First-principles data

Formula, Case, Functional, Result
polar orthorhombic (Pca21) Hf0.5Zr0.5O2 with Ca on 3.12% of the cation sites and compensating vacancies on 1.56% of the O sites, "in-plane lattice fixed to the polar phase's (001) plane at +3% biaxial strain, most stable orientation of this phase, one Zr16Hf15CaO63 special quasirandom structure", r2SCAN+rVV10, volume per cation site 34.85 Å³; mean in-plane stress (positive if tensile) 8.4 GPa
layered hexagonal (held flat) AlN with Zr on 12.5% of the cation sites and compensating vacancies on 4.17% of the cation sites, "stress-free, one quasi-random Al40Zr6N48 cell", r2SCAN+rVV10, volume per cation site 20.66 Å³; c/a ratio 1.270
wurtzite GaN with Zr on 12.5% of the cation sites and compensating vacancies on 4.17% of the cation sites, "stress-free, one quasi-random Ga40Zr6N48 cell, uniform polarization reversal through the layered hexagonal structure", r2SCAN+rVV10, volume per cation site (at the transition state) 22.95 Å³; c/a ratio (at the transition state) 1.402; calculated band gap (at the transition state) 1.95 eV
polar orthorhombic (Pca21) Hf0.5Zr0.5O2 with Mg on 3.12% of the cation sites and compensating vacancies on 1.56% of the O sites, "biaxially strained (0%) (001) film, single Zr16Hf15MgO63 SQS, coherent polarization reversal, O-crossing path through Pbcm (cation planes traversed)", r2SCAN+rVV10, volume per cation site (at the transition state) 32.81 Å³; calculated band gap (at the transition state) 3.93 eV